DFT results

Calculations on Nb on Hf's site next to a vacancy of Hf in monoclinic HfO2 [P21/c] with DFT-HSE06 (remark: the host may rearrange around Nb_Hf–v_Hf(+1); Nb_Hf–v_Hf can rearrange into a lower defect; the host may rearrange around v_Hf(0)) yield an association energy for Nb_Hf¹⁺ + V_Hf⁰ -> (Nb_Hf-V_Hf)¹⁺ (energy released on pairing) of 0.36 eV.